{"compound": "reaction Mo(CH2CHCH2)Cp(CO)2* → Mo(cyclo[CCHCHCHCH])(CH2CHCH2)(CO)2* + H* on Mo(321) precovered with 1.8 (Cp) per nm²", "system": "supercell area of 1.67 nm²", "method": "harmonic transition-state theory on rev-vdW-DF2", "remark": "this method missed its lab check on clean surfaces' barriers; an adsorbate's ring lies on the surface, and has nearly left its metal; it may split as it lands; may be too fast, as any rise to the separated fragments isn't counted", "log10(k1/s⁻¹), forward step, T = 200 °C": 4.6, "log10(k1/s⁻¹), forward step, T = 300 °C": 6.1, "log10(k1/s⁻¹), forward step, T = 400 °C": 7.1}
{"compound": "pristine anatase TiO2(101)", "system": "C atom (bonded to 3 H and Al, and to Ti of the surface) of intact adsorbed AlMe3, 0.86 nm⁻² coverage", "method": "r2SCAN ΔSCF on r2SCAN+rVV10 geometries", "remark": "its lab check passed, but had no case like this", "C 1s binding energy (referenced to the vacuum level of the adsorbate-free surface, calibrated to one measured line) [eV]": 288.61}
{"compound": "monoclinic hafnium oxide", "system": "S at the O position adjacent to a missing O atom (SO–VO), charge -1, spin 1/2, on the O site with 3 Hf at a mean 2.08 Å and the O site with 3 Hf at a mean 2.08 Å, about C1 symmetry, nucleus: O with 4 Hf at 2.14 to 2.26 Å, 2.14 Å from the atom with the most spin", "method": "HSE06", "remark": "this charge is never the stable one", "¹⁷O principal hyperfine coupling constant (smallest in magnitude) [MHz]": 2.94, "¹⁷O principal hyperfine coupling constant (middle by magnitude) [MHz]": 4.76, "¹⁷O HFC principal value Aii (greatest in magnitude) [MHz]": -14.8, "core spin-polarisation contribution to A_iso(¹⁷O) [MHz]": 3.37}
{"compound": "cubic ZnS (F-43m) containing 1.6×10²¹ cm⁻³ substitutional Al on Zn sites (6.25% site fraction)", "system": "periodically doped with neutral impurities, r2SCAN cell parameters from before doping, excluding SOC", "method": "LAK on r2SCAN geometries", "remark": "not checked against measurements", "doping-induced valence band edge shift (aligned at the host cores) [eV]": -0.134, "VBM spectral weight [%]": 94, "Al share of the VB edge [%]": 0.3, "doping-induced conduction band edge shift (aligned at the host cores) [eV]": -0.077, "spectral weight retained by the conduction band edge [%]": 100, "Al contribution to the conduction band minimum [%]": 3.0}